When PbSiC$_2$ (P6$_3$mc, no. 186) is calculated with PET-OMat-S (machine-learned potential), the heat of formation is 0.85 eV/atom.

When AlGaAsSb (Pm, no. 6) (1/1 superlattice) is calculated with LDA, the heat of formation is -0.22 eV/atom.

When MnFeCo$_2$ (Immm, no. 71) is calculated with LDA (remark: doubtful: it includes the strain energy of another functional's geometry), the heat of formation is 0.21 eV/atom.

When K2PtS2 (Immm) is calculated with PBEsol (remark: doubtful: it includes the strain energy of another functional's geometry), the heat of formation is -0.97 eV/atom.